MgScZn3 (Cmcm), (001) surface, 6.5 Å film / PBEsol / work function 4.2 eV